{"compound": "monoclinic Al7GaN8", "space_group": "Cm, No. 8", "system": "300 K", "method": "r²SCAN", "a-axis lattice thermal conductivity [W/mK]": 120, "LTC along the b-axis [W/mK]": 150, "κ_lat (c axis) [W/mK]": 140}
{"compound": "trigonal AlSiS3", "space_group": "P-31m, No. 162", "system": "300 K", "method": "r2SCAN+rVV10", "lattice thermal conductivity [W/mK]": 13, "isotopically pure lattice thermal conductivity [W/mK]": 13, "κ_lat (grain size 100 nm) [W/mK]": 7.9, "phonon thermal diffusivity Dph [mm²/s]": 7.3, "volumetric specific heat at constant volume [MJ/(m³ K)]": 1.77, "mode-heat-capacity-weighted average anharmonic linewidth as a percentage of frequency": 1.2}
{"compound": "cubic Ho2O3", "system": "600 K", "method": "r²SCAN", "lattice thermal conductivity [W/mK]": 6.5, "isotopically pure lattice thermal conductivity [W/mK]": 6.5, "κ_lat (grain size 100 nm) [W/mK]": 4.1, "phonon thermal diffusivity Dph [mm²/s]": 2.4, "volumetric specific heat at constant volume [MJ/(m³ K)]": 2.68, "mode-heat-capacity-weighted average anharmonic linewidth as a percentage of frequency": 2.9}
{"compound": "orthorhombic Mn5Ge2", "space_group": "Ibam, No. 72", "system": "600 K", "method": "r²SCAN", "remark": "metallic, and in good metals electrons carry most of the heat; the lattice part leaves out scattering by electrons, so may be too high", "a-axis lattice thermal conductivity [W/mK]": 2.2, "LTC along the b-axis [W/mK]": 1.9, "κ_lat (c axis) [W/mK]": 2.0}
{"compound": "monoclinic Ga2S3", "space_group": "Cm, No. 8", "system": "300 K", "method": "r2SCAN+rVV10", "lattice thermal conductivity [W/mK]": 8.7, "isotopically pure lattice thermal conductivity [W/mK]": 8.8, "κ_lat (grain size 100 nm) [W/mK]": 5.1, "phonon thermal diffusivity Dph [mm²/s]": 5.6, "volumetric specific heat at constant volume [MJ/(m³ K)]": 1.56, "mode-heat-capacity-weighted average anharmonic linewidth as a percentage of frequency": 0.88}
{"compound": "tetragonal CoBiSbO6", "space_group": "P4_2nm, No. 102", "system": "300 K", "method": "r2SCAN+U", "lattice thermal conductivity [W/mK]": 14, "isotopically pure lattice thermal conductivity [W/mK]": 14, "κ_lat (grain size 100 nm) [W/mK]": 7.8, "phonon thermal diffusivity Dph [mm²/s]": 5.3, "volumetric specific heat at constant volume [MJ/(m³ K)]": 2.65, "mode-heat-capacity-weighted average anharmonic linewidth as a percentage of frequency": 1.1}
{"compound": "cubic ZrCa6O8", "space_group": "Fm-3m, No. 225", "system": "600 K", "method": "r²SCAN", "lattice thermal conductivity [W/mK]": 3.8, "isotopically pure lattice thermal conductivity [W/mK]": 3.8, "κ_lat (grain size 100 nm) [W/mK]": 2.9, "phonon thermal diffusivity Dph [mm²/s]": 1.4, "volumetric specific heat at constant volume [MJ/(m³ K)]": 2.72, "mode-heat-capacity-weighted average anharmonic linewidth as a percentage of frequency": 4.7}
{"compound": "Cu3TaTeS3", "space_group": "R3m", "system": "at 300 K", "method": "r²SCAN", "a-axis lattice thermal conductivity [W/mK]": 4.3, "LTC along the b-axis [W/mK]": 4.3, "κ_lat (c axis) [W/mK]": 4.5}
{"compound": "MAX-phase GaMo2C", "system": "600 K", "method": "r²SCAN", "remark": "metallic, and in good metals electrons carry most of the heat; by r2SCAN, their part is 23 W/(m K) at 300 K; the lattice part leaves out scattering by electrons, so may be too high", "a-axis lattice thermal conductivity [W/mK]": 4.3, "LTC along the b-axis [W/mK]": 4.3, "κ_lat (c axis) [W/mK]": 4.2}
{"compound": "cubic Ga2Co21B6", "space_group": "Fm-3m, No. 225", "system": "600 K", "method": "r²SCAN", "remark": "metallic, and in good metals electrons carry most of the heat; the lattice part leaves out scattering by electrons, so may be too high", "lattice thermal conductivity [W/mK]": 2.1, "isotopically pure lattice thermal conductivity [W/mK]": 2.2, "κ_lat (grain size 100 nm) [W/mK]": 1.8, "phonon thermal diffusivity Dph [mm²/s]": 0.51, "volumetric specific heat at constant volume [MJ/(m³ K)]": 4.10, "mode-heat-capacity-weighted average anharmonic linewidth as a percentage of frequency": 3.1}
{"compound": "orthorhombic In2Ba3P4", "space_group": "Pnnm, No. 58", "system": "300 K", "method": "r2SCAN+rVV10", "a-axis lattice thermal conductivity [W/mK]": 2.2, "LTC along the b-axis [W/mK]": 2.3, "κ_lat (c axis) [W/mK]": 4.5}
{"compound": "Ag2GaBSe4", "space_group": "I-4", "system": "at 300 K", "method": "r²SCAN", "lattice thermal conductivity [W/mK]": 0.67, "isotopically pure lattice thermal conductivity [W/mK]": 0.68, "κ_lat (grain size 100 nm) [W/mK]": 0.62, "phonon thermal diffusivity Dph [mm²/s]": 0.39, "volumetric specific heat at constant volume [MJ/(m³ K)]": 1.72, "mode-heat-capacity-weighted average anharmonic linewidth as a percentage of frequency": 4.9}
{"compound": "tetragonal Fe2Nd2O3Se2", "space_group": "I4/mmm, No. 139", "system": "300 K", "method": "r²SCAN", "lattice thermal conductivity [W/mK]": 4.1, "isotopically pure lattice thermal conductivity [W/mK]": 4.1, "κ_lat (grain size 100 nm) [W/mK]": 3.5, "phonon thermal diffusivity Dph [mm²/s]": 1.9, "volumetric specific heat at constant volume [MJ/(m³ K)]": 2.18, "mode-heat-capacity-weighted average anharmonic linewidth as a percentage of frequency": 2.5}
{"compound": "trigonal Ag2GeTeO6", "space_group": "P-31c, No. 163", "system": "300 K", "method": "r²SCAN", "lattice thermal conductivity [W/mK]": 2.1, "isotopically pure lattice thermal conductivity [W/mK]": 2.2, "κ_lat (grain size 100 nm) [W/mK]": 2.0, "phonon thermal diffusivity Dph [mm²/s]": 0.87, "volumetric specific heat at constant volume [MJ/(m³ K)]": 2.48, "mode-heat-capacity-weighted average anharmonic linewidth as a percentage of frequency": 3.2}
{"compound": "orthorhombic CrSbS3", "space_group": "Pnma, No. 62", "system": "300 K", "method": "r2SCAN+rVV10", "a-axis lattice thermal conductivity [W/mK]": 2.1, "LTC along the b-axis [W/mK]": 8.4, "κ_lat (c axis) [W/mK]": 1.7}
{"compound": "monoclinic TiMgSiO5", "space_group": "Cc, No. 9", "system": "600 K", "method": "r²SCAN", "a-axis lattice thermal conductivity [W/mK]": 2.5, "LTC along the b-axis [W/mK]": 3.1, "κ_lat (c axis) [W/mK]": 2.7}